First-principles data

ThCu$_2$ (P6/mmm), neutral Th vacancy, 36-atom supercell by r2SCAN -> mean outward NN displacement Δr around the defect -0.042 Å, largest host-atom relaxation distance 0.132 Å
Fe$_2$Ni$_3$ (C2/m) by PBEsol -> magnetic moment 1.4 μ_B/atom; vs expt.: Fe0.4Ni0.6 (alloy, Fm-3m): saturation moment per atom 1.45 μB
WMoN2 (P3m1), neutral Mo vacancy (site 1 of 2), under -2% of biaxial strain in the (0001) plane, 32-atom cell by PBE -> mean density of states in a window of roughly ±0.4 eV centred on E$_F$ 0.339 states/eV per atom
1T-HfSe$_2$ (P$\bar{3}$m1), freestanding sheet, N = 4 layers by r²SCAN+rVV10 -> conduction band minimum below the vacuum level 5.0 eV
CoPd, (001) film, about 9 Å thick ({311} on the underlying cubic axes) by LDA -> mean density of states in a window of roughly ±0.2 eV centred on E$_F$ 1.351 states/eV per atom, electron spin polarization in an energy window around E$_F$ -77.83 %, largest atomic spin magnetic moment 1.902 μB
NbW2 (Fmmm), (010) surface, 4.6 Å film by PBE -> mean density of states in a window of roughly ±0.2 eV centred on E$_F$ 1.096 states/eV per atom
Cd2Hg3Se2Te3 (Cm), (010) surface, 6.9 Å film by r2SCAN -> ionization potential 5.4 eV
SiO$_2$, (001)-oriented slab, thickness ~9 Å, S replacing the outermost O atoms by rev-vdW-DF2 -> ionization potential 7.2 eV
ordered PtSi$_{0.5}$Ge$_{0.5}$ (Pmc2$_1$) by MACE-MPA-0 (machine-learned potential) -> cell volume per atom 16 Å³ per atom
AlBN$_2$, (11$\bar{2}$0)-oriented slab, approximately 9 Å thick, {110} in cubic notation, with antimony replacing the outermost nitrogen by PBEsol -> calculated lowest direct band-gap energy E$_{dir}$ 1.228 eV
KSn2Br5 (I4/mcm) by HSE06@PBE -> calculated width of the largest electronic gap close to E$_F$ 3.243 eV, calculated ε(lowest unoccupied) − ε(highest occupied) 3.243 eV
(010)-oriented SnGeSb$_2$Te$_5$ surface (Cm), 6.1 Å slab by HSE06 -> conduction band minimum below the vacuum level 3.8 eV
PtPdSe$_4$ (P2$_1$/c) by PBEsol -> cell length a 7.809 Å, unit cell dimension b 5.730 Å, cell length c 5.862 Å, crystallographic density D$_x$ 7.818 g/cm3, average nearest-neighbour interatomic distance 2.421 Å, conventional unit cell angle β 90.79 degrees
CdHg2S3 (P3m1), (11-20) surface, 8.5 Å film by PET-OMAD-S+D3(BJ) (machine-learned potential) -> surface energy 0.5 J/m^2
(001)-oriented m-HfO$_2$ surface, 10.3 Å slab by r²SCAN+rVV10 -> ionization potential 7.4 eV
(100)-oriented Mg$_2$ZnO$_3$ surface (C2/m), 19.2 Å slab by rigid-ion Morse (force field) -> surface energy 1.1 J/m^2
(101)-oriented W$_2$B surface (I4/mcm), 5.4 Å slab by PBE -> mean density of states in a window of roughly ±0.2 eV centred on E$_F$ 0.741 states/eV per atom
InScO3 (P63/mmc), (10-10) surface, 6.0 Å film by MACE-MPA-0+D3(BJ) (machine-learned potential) -> surface energy 1.3 J/m^2
GaBP2 (P3m1) by PBEsol -> cell volume per atom 16 Å³ per atom
InAs, (001)-oriented slab, thickness ~14 Å, N replacing the outermost As atoms by PBEsol -> mean density of states in a window of roughly ±0.2 eV centred on E$_F$ 0.683 states/eV per atom
PbMgSeTe (R3m), Ga-on-Pb substitution, 1 out of 7 by r²SCAN+rVV10 -> calculated width of the largest electronic gap close to E$_F$ 0.566 eV, calculated ε(lowest unoccupied) − ε(highest occupied) 0.000 eV
BiBr3 (P-31m), Te substituting for Br, 16.7% Te by PBE+D3(BJ) -> net magnetic moment of the simulation cell (spin only) 1 μB, largest atomic spin magnetic moment 0.414 μB
TiNiGeSi (Pmn21) by MACE-MPA-0 (machine-learned potential) -> formation energy from the elements -0.4 eV atom⁻¹
(010)-oriented Cs$_4$NF surface (C2/m), 4.5 Å slab by WC (remark: doubtful: it includes the strain energy of another functional's geometry) -> surface energy 0.2 J/m^2